Computed values

Formula	Space group	Case	Theory	Remark	E_f [eV atom⁻¹]	experimental value
LiInIr₄O₈	F4̄3m	-	MACE-MPA-0 (machine-learned potential)	-	-0.92	-
HgCePd	P6̄2m	-	GGA-PBEsol	-	-0.61	-
Sc2Al3BN6	P3m1	-	GGA-PBE	-	-1.15	-
Ti₂CdSi	Imma	-	r²SCAN	-	-0.26	-
ordered HfS₁.₅Se₀.₅	P3m1	-	PBE+D3(BJ)	-	-1.61	-
ReSSe	P-6m2	-	PBE+D3(BJ)	-	-0.23	-
ordered Sb₁.₅P₁.₅AsGa	R3m	-	PET-OMat-S (machine-learned potential)	-	0.03	-
HgBiO₂	P2₁/m	-	PBE+D3(BJ)	-	-0.77	-
MoCr2Sn6	C222	-	GGA-PBE	not the ground state	0.33	-
CaAl2HfO6	Pmma	Pmma order with 67% unlike pairs	revTPSS	doubtful: it includes the strain energy of another functional's geometry	-3.17	-
ordered NbReSe₃.₅Te₀.₅	Pm	-	r2SCAN+rVV10	doubtful: it includes the strain energy of another functional's geometry	-0.57	-
Ag₂Cu₇Sn₂Bi	P3m1	-	WC	-	0.15	-
Mo₃IrPt₂Si₃	P3m1	-	rSCAN	doubtful: it includes the strain energy of another functional's geometry	-0.19	-
HfTa₃Si₄	Pmm2	-	optB88-vdW	doubtful: it includes the strain energy of another functional's geometry	-0.22	-
ordered Ge₁.₅Si₁.₅N₄	Cc	-	r2SCAN+D3(BJ)	doubtful: it includes the strain energy of another functional's geometry	-0.73	-
Co₅N₈	F4̄3m	-	DFT-LDA	doubtful: it includes the strain energy of another functional's geometry	0.11	-
ordered Si₂.₅Ge₀.₅P₄	Cc	-	DFT-LDA	-	0.01	-
LaSb₂FeO₆	R3	-	GGA-PBEsol	-	-1.76	-
BeZn₃O₄	I4̄2m	-	TPSS	doubtful: it includes the strain energy of another functional's geometry	-1.74	-
Sr2TiZrO6	P4/mmm	-	GGA-PBE	doubtful: it includes the strain energy of another functional's geometry	-3.16	-
C15 Ni₂Y	-	-	PET-OMat-S (machine-learned potential)	-	-0.43	-
HfNbAl3C4	P-6m2	-	PET-OMat-S (machine-learned potential)	-	-0.41	-
GeS	R3m	-	LAK	doubtful: it includes the strain energy of another functional's geometry	-0.13	GeS (Pnma): formation enthalpy -69 kJ/mol (298 K)
Cs₂PbSnCl₆	P4/m	-	PET-OMat-S+D3(BJ) (machine-learned potential)	-	-1.77	-